Calculated properties

Na3Co4O8 [R-3m] by r²SCAN -> enthalpy of formation -1.53 eV per atom